## hexagonal Ge$_{3}$Sc$_{5}$(0001) surface (P6$_{3}$/mcm)
r2SCAN meta-GGA results
remark: on (0001), next to Sc
energy barrier for CH$_{4}$ dissociation from the molecularly adsorbed state (r²SCAN): 0.96 eV
dissociative adsorption barrier of gas-phase CH$_{4}$ (r2SCAN): 0.60 eV
r2SCAN energy of CH$_{4}$ fragments coadsorbed on neighboring sites: -0.65 eV
r²SCAN transition state energy for dissociative chemisorption of CH$_{4}$: 0.60 eV

## orthorhombic N$_{3}$TaZn$_{2}$(0 1 0) surface (Cmc2$_{1}$)
r2SCAN meta-GGA results
remark: on (010), C nearest to Ta, H to N
energy barrier for CH$_{4}$ dissociation from the molecularly adsorbed state (r²SCAN): 0.44 eV
r²SCAN transition state energy for dissociative chemisorption of CH$_{4}$: -0.19 eV

## cubic IrRuY$_{2}$(1 1 0) surface (Fm-3m)
r2SCAN meta-GGA results
remark: on (110), C next to Ru and Y, H to Ru
energy barrier for CH$_{4}$ dissociation from the molecularly adsorbed state (r²SCAN): 0.12 eV
r²SCAN transition state energy for dissociative chemisorption of CH$_{4}$: -0.13 eV

## Sc3Hf2Sn3 (Cmcm), (001) surface
r2SCAN meta-GGA results
remark: on (001), next to Sc
energy barrier for CH$_{4}$ dissociation from the molecularly adsorbed state (r²SCAN): 0.77 eV
dissociative adsorption barrier of gas-phase CH$_{4}$ (r2SCAN): 0.39 eV
r²SCAN transition state energy for dissociative chemisorption of CH$_{4}$: 0.39 eV